First-principles data

Pb3SnS2Se2 (space group Pmm2) (+1.5% uniaxial strain along [100], other dimensions held) was studied in r2SCAN meta-GGA, where its computed Eg^dir equals 0.300 eV.
Zr6Si2BC (space group C2/m) was studied in DFT (PBEsol), where its computed band gap equals 0.00 eV.
Lu2Bi4O9 (space group C2) (on the lattice of La2Bi4O9) was studied in HSE12s, where its computed Eg^dir equals 2.650 eV.
CsCl-type IrAl (+0.75% uniaxial strain parallel to [001]) was studied in DFT-LDA (remark: doubtful), where its average vF equals 3.941 10⁵ m/s.
orthorhombic TbOF (space group Cmme, #67) was studied in PBEsol+U, where its net spin moment equals 0.00 μ_B/atom.
Within r2SCAN meta-GGA, In2GaAlSb2As2 (space group Cm) (+1.6% uniaxial strain along [001]) is found to have an a-axis lattice constant of 14.32 Å, a cell parameter along the b axis of 4.308 Å, a lattice parameter c of 7.612 Å, a theoretical density of 5.170 g/cm³, an average nearest-neighbor distance of 2.572 Å and a shortest center-to-vertex distance in the Al coordination polyhedron of 2.456 Å.
rhombohedral Y6IrSe12 (space group R-3, #148) was studied in DFT (PBEsol), where its D(E) averaged from about 0.4 eV below to about 0.4 eV above EF equals 0.755 states/eV per atom.
monoclinic BaAu2SiS3Se (space group C2, #5) (C2 ordering, 50% unlike pairs) was studied in HSE06 hybrid DFT, where its atomic volume equals 25.8 A^3/atom.